First-principles data

With rev-vdW-DF2//r2SCAN+rVV10, we obtain for the etch step (*O)2SiF2 + HCl(g) + H2O(g) → (*O)SiClF2 + *OH + H2O(g) (HCl breaking the Si-O back bond, with H2O as the proton's relay; once the site has reacted with 1 HF) on amorphous SiO2 slab with an areal density of 4.1 OH per nm² (one Si at the site coordinated before the step to F at 1.57 and 1.58 Å and O at 1.59 and 1.61 Å, 1.45 nm² simulation cell) (remark: r2SCAN+rVV10 missed its lab check on barriers; one patch of a glass that a learned potential made; one site of one small amorphous model; the surface is metastable, as it has a lower form) an activation barrier (from the adsorbed state) of 0.95 eV, a transition-state energy (relative to the separated reactants) of -0.23 eV, a reverse barrier (from the adsorbed products) of 0.25 eV and an overall barrier (largest rise from any state to a later one, desorption included) of 1.14 eV.
Calculations on the reaction GeH3Cl(g) → GeH3* + Cl* (dissociative adsorption) at two bonded surface atoms (bare Si and bare Si) on otherwise H-terminated Si(110) (lateral cell area of 1.25 nm²) with HSE06-D3(BJ)//r2SCAN+rVV10 with a ωB97M-V cluster correction (remark: r2SCAN+rVV10 missed its lab check on barriers) yield an activation barrier (from the adsorbed state) of 0.16 eV, a transition-state energy (relative to the separated reactants) of -0.48 eV, a reverse barrier of 2.39 eV and an overall barrier (largest rise from any state to a later one) of 0.16 eV.